Task: estimate the DFT-PBEsol result for Al2C [P-3m1].
Answer: e-ph resistivity at 300 K (I ∥ ab) 12.94 micro-ohm cm, ρ<sub>ph</sub>(300 K) along c 12.10 micro-ohm cm, λ<sub>ep</sub> 0.271 and 300 K electron mean free path 18.83 nm

Q: What does PBEsol+U give for rhombohedral barium titanium oxide (biaxial ε<sub>∥</sub> = +0.8%, (0001) plane) (remark: doubtful)?
A: The energy difference ΔE with respect to the unstrained lattice is 1.573 meV per atom and the average in-plane normal stress (+ tensile, − compressive) is 2.932 GPa.

Q: What does DFT-PBEsol give for ordered Hf<sub>0.5</sub>Ti<sub>0.5</sub>SiS<sub>4</sub> [I-4m2, #119] (remark: doubtful)?
A: The effective mass of electrons is 1.60 m0.

Q: What does DFT-PBEsol give for ordered SrBr<sub>0.5</sub>Cl<sub>1.5</sub> [P-4m2, #115]?
A: The average volume per atom is 28.8 Å³/atom.